We ran DFT-r2SCAN on NiPtZn2 (space group P4/mmm) and found that its atomic volume is 13.0 Å^3/atom. We ran DFT-r2SCAN on W2RhIr (space group Pmmm) and found that its atomic volume is 14.8 Å^3/atom. We ran DFT-r2SCAN on Li3LaP2 (space group P-3m1) and found that its atomic volume is 17.9 Å^3/atom. We ran DFT-r2SCAN on NaPdPtO4 (space group Imma) and found that its atomic volume is 12.8 Å^3/atom. We ran DFT-r2SCAN on Nb2BeGe (space group P21/m) and found that its atomic volume is 14.7 Å^3/atom. We ran r²SCAN+rVV10 on MnTeSe4 (space group C2/m) and found that its atomic volume is 24.3 Å^3/atom. We ran DFT-r2SCAN on V2Mn2Ga (space group Pm) and found that its atomic volume is 13.6 Å^3/atom. We ran DFT-r2SCAN on Ti3Pd2In2 (space group R-3m) and found that its atomic volume is 17.5 Å^3/atom. When Pd4Pt4Ga (space group I4/mmm) is calculated with DFT-r2SCAN, the atomic volume is 14.9 Å^3/atom. When Ba2Pd4AuSb3 (space group P-4m2) is calculated with DFT-r2SCAN, the atomic volume is 24.0 Å^3/atom. We ran DFT-r2SCAN on YP2 (space group P21/c) and found that its atomic volume is 19.8 Å^3/atom. When NaLi2AlF6 (space group R3) is calculated with DFT-r2SCAN, the atomic volume is 10.2 Å^3/atom. When Cs2SnSbH (space group P21/m) is calculated with r²SCAN+rVV10, the atomic volume is 37.9 Å^3/atom. We ran DFT-r2SCAN on Sc2NiPt (space group Fm-3m) and found that its atomic volume is 16.7 Å^3/atom. We ran DFT-r2SCAN on Fe14CoGa (space group Cmmm) and found that its atomic volume is 11.8 Å^3/atom. When TlDyP2Se6 (space group P21) is calculated with r²SCAN+rVV10, the atomic volume is 25.8 Å^3/atom. When Na2HfSi4O11 (space group C2/c) is calculated with DFT-r2SCAN, the atomic volume is 13.0 Å^3/atom. When LiCmPo2 (space group R-3m) is calculated with r²SCAN+rVV10, the atomic volume is 31.5 Å^3/atom. We ran DFT-r2SCAN on YAg5Cl8 (space group I-4) and found that its atomic volume is 22.1 Å^3/atom. We ran DFT-r2SCAN on FeZnGe (space group Pmmm) and found that its atomic volume is 15.5 Å^3/atom. When TaTe3 (space group Cmcm) is calculated with r²SCAN+rVV10, the atomic volume is 26.9 Å^3/atom. We ran DFT-r2SCAN on Ag2Zn2Ga7 (space group C2/c) and found that its atomic volume is 18.1 Å^3/atom. We ran r²SCAN+rVV10 on K2TlInTe4 (space group I-42m) and found that its atomic volume is 34.1 Å^3/atom. We ran DFT-r2SCAN on ScMg4Pd15 (space group P4/mmm) and found that its atomic volume is 15.3 Å^3/atom. When Pt2Ge3 (space group P21/m) is calculated with DFT-r2SCAN, the atomic volume is 18.2 Å^3/atom. We ran DFT-r2SCAN on AuGaS2 (space group R-3m) and found that its atomic volume is 20.2 Å^3/atom. When Sr3Au2Zn2P4 (space group P-3m1) is calculated with DFT-r2SCAN, the atomic volume is 22.2 Å^3/atom. When Cs2LiAgCl4 (space group P4mm) is calculated with r²SCAN+rVV10, the atomic volume is 29.2 Å^3/atom. When Mg6PdAu2 (space group P-3m1) is calculated with DFT-r2SCAN, the atomic volume is 18.2 Å^3/atom. We ran DFT-r2SCAN on Sr2Ni4GeP3 (space group P-4m2) and found that its atomic volume is 15.7 Å^3/atom. When Li2PaF6 (space group P-31m) is calculated with DFT-r2SCAN, the atomic volume is 12.2 Å^3/atom. When Sc2TaMn5B2 (space group P4/mbm) is calculated with DFT-r2SCAN, the atomic volume is 13.0 Å^3/atom.